When MgIn2PbCl6 (R3) is calculated with HSE06 hybrid DFT (remark: doubtful), the average electron effective mass is 0.61 m_e.

When In3Al4P4As3 (R3m) is calculated with r2SCAN meta-GGA, the average electron effective mass is 0.36 m_e.

When AsSCl (P2_1/m) is calculated with r²SCAN+D3(BJ), the average electron effective mass is 0.45 m_e.

We ran DFT (PBEsol) on SnTiGe2O8 (Imm2) and found that its average electron effective mass is 0.53 m_e.